First-principles data

amorphous InGaZnO_x (In/Ga/Zn molar ratio 4/2/3), O atom (bonded to 2 Ga and 1 Zn at 1.80 to 1.98 Å), quenched sample no. 3, free of defects
functional: r²SCAN with semicore states
remark: such values missed their lab check; a learned potential made the glass
¹⁷O NMR quadrupolar coupling parameter C_Q: 5.42 MHz